DFT results

Ir(MeCp)(chd) adsorbed on Ir(111), chd: 1,3-cyclohexadiene by r²SCAN+rVV10//rev-vdW-DF2 (remark: the same calculation in rev-vdW-DF2 missed its lab check) => binding energy to the surface (negative if bound) -1.57 eV, formation energy referenced to solid Ir and gas-phase CH4 and H2 13.63 eV